{"formula": "Nb2V3Rh", "sg": "P63/mmc, no. 194", "case": "Ta dopant on a Nb site, 1 of 12 replaced", "xc": "optB88-vdW", "DOS within ~0.4 eV of E_F [states/eV per atom]": 1.129}
{"formula": "Sc6Ag5Sn", "case": "(001)-oriented film, approximately 7 Å thick, {110} in cubic notation", "xc": "v2-sregTM", "vacuum work function [eV]": 3.8}